Computed values

formula  symmetry  system  method  result
Cr3Pt12Al  P4/mmm  -  HISS  calculated bandgap 0.00 eV
Ta₄Ir₅P₅  I4̄  under 6 GPa  PBE0-1/3  calculated smallest valence-to-conduction band gap at the same k-point 3.006 eV